Calculated properties

With r2SCAN, we obtain for Ti substituting for Y in YB6 [Pm-3m] (1 in 8) a mean density of states in a window of roughly ±0.4 eV centred on EF of 0.134 states/eV per atom. Calculations on Pd5Sn2 [C2/c] with PBEsol yield a mean density of states in a window of roughly ±0.4 eV centred on EF of 0.383 states/eV per atom. Calculations on the zirconium tungsten germanide ZrWGe [Pnma] with vdW-DF3-opt1 yield a mean density of states in a window of roughly ±0.4 eV centred on EF of 0.432 states/eV per atom. Calculations on LaCu6Si2 [P4/mmm] with rev-vdW-DF2 yield a mean density of states in a window of roughly ±0.4 eV centred on EF of 0.365 states/eV per atom. Calculations on a neutral As vacancy (site 2 of 3) in Ba2AuCu3As4 [P-4m2] (40-atom cell) with PBEsol yield a mean density of states in a window of roughly ±0.4 eV centred on EF of 0.358 states/eV per atom. With r2SCAN, we obtain for the Y-Pt-Zn compound Y6PtZn5 [Cmmm] a mean density of states in a window of roughly ±0.4 eV centred on EF of 0.629 states/eV per atom. With r2SCAN, we obtain for HfTa5W6 [C2/m] a mean density of states in a window of roughly ±0.4 eV centred on EF of 0.860 states/eV per atom. Calculations on germanium on the arsenic site (4-fold site) in lanthanum manganese iridium arsenide La2MnIr4As3 [P-4m2] (1 in 9) with vdW-DF-C09 (remark: not the ground state) yield a mean density of states in a window of roughly ±0.4 eV centred on EF of 0.625 states/eV per atom, a degree of spin polarisation around EF of -3.68 %, a net spin magnetisation per cell of 10.49 Bohr magnetons and a highest spin magnetic moment among all atomic sites of 3.415 Bohr magnetons. With r2SCAN+SOC, we obtain for neutral rhodium on the aluminum site in Ca-Rh-Al compound Ca2RhAl3 [R-3m] (24-atom cell) a mean density of states in a window of roughly ±0.4 eV centred on EF of 0.524 states/eV per atom. With rVV10, we obtain for MoWPt4Ni3 [Cm] a mean density of states in a window of roughly ±0.4 eV centred on EF of 0.647 states/eV per atom. Calculations on aluminum on the zinc site (next to 2 Ag, 2 Ti and 8 Zn) in Ti-Ag-Zn compound TiAgZn6 [P4/mmm] (1 in 24) with PBEsol yield a mean density of states in a window of roughly ±0.4 eV centred on EF of 0.375 states/eV per atom. With vdW-DF2, we obtain for the hafnium zirconium vanadium nitride HfZr2V2N5 [R-3m] (remark: not the ground state; doubtful) a mean density of states in a window of roughly ±0.4 eV centred on EF of 0.622 states/eV per atom. Calculations on platinum on the gold site (next to 4 In and 4 Sb) in gold indium bismuth antimonide Au3In3BiSb2 [P3m1] (1 in 12) with r2SCAN+SOC (remark: doubtful) yield a mean density of states in a window of roughly ±0.4 eV centred on EF of 0.402 states/eV per atom. With AM05, we obtain for iridium on the cobalt site (site 2 of 2) in Co-Ni-Cu-Al compound Co2NiCuAl4 [P4mm] (1 in 8) a mean density of states in a window of roughly ±0.4 eV centred on EF of 0.394 states/eV per atom, a degree of spin polarisation around EF of 0.52 %, a net spin magnetisation per cell of 0.107 Bohr magnetons and a highest spin magnetic moment among all atomic sites of 0.039 Bohr magnetons. Calculations on the francium ruthenium fluoride Fr2RuF6 [P-3m1] with r2SCAN+rVV10 (remark: doubtful: the run may have ended in a false, metastable or unconverged electronic or spin state) yield a mean density of states in a window of roughly ±0.4 eV centred on EF of 0.340 states/eV per atom. With LDA, we obtain for W [Pm-3n] a mean density of states in a window of roughly ±0.4 eV centred on EF of 0.422 states/eV per atom. With HSE06, we obtain for the Mg-Y-Rh-Pd compound Mg3Y3RhPd2 [P31m] a mean density of states in a window of roughly ±0.4 eV centred on EF of 0.581 states/eV per atom. With TPSS, we obtain for B2La4N2O3 [Cm] a mean density of states in a window of roughly ±0.4 eV centred on EF of 0.316 states/eV per atom. Calculations on the lanthanum manganese rhodium germanide La2MnRh4Ge3 [P-4m2] with r2SCAN (remark: not the ground state) yield a mean density of states in a window of roughly ±0.4 eV centred on EF of 0.550 states/eV per atom, a degree of spin polarisation around EF of -4.50 % and a highest spin magnetic moment among all atomic sites of 3.989 Bohr magnetons. Calculations on the gold indium antimonide Au6InSb [Pmm2] with mBEEF yield a mean density of states in a window of roughly ±0.4 eV centred on EF of 0.259 states/eV per atom. Calculations on the Fe-Co-Pd-Pt compound FeCo4Pd3Pt2 [Pmmm] with PBEsol yield a mean density of states in a window of roughly ±0.4 eV centred on EF of 1.119 states/eV per atom, a degree of spin polarisation around EF of -62.83 %, a highest spin magnetic moment among all atomic sites of 2.953 Bohr magnetons and an alloy formation enthalpy from the Pmmm parent compounds FeCo4Pt5 and FeCo4Pd5 of -5.012 meV per atom. Calculations on oxygen on the nitrogen site (next to 1 Ti and 3 W) in titanium tungsten nitride TiWN2 [P3m1] (25% O) with SCAN yield a mean density of states in a window of roughly ±0.4 eV centred on EF of 0.472 states/eV per atom. With LDA, we obtain for the Sc-Zn-Al compound Sc2ZnAl3 [R-3m] a mean density of states in a window of roughly ±0.4 eV centred on EF of 0.685 states/eV per atom. Calculations on C2GeInMo4 [P-6m2] with rev-vdW-DF2 yield a mean density of states in a window of roughly ±0.4 eV centred on EF of 0.599 states/eV per atom.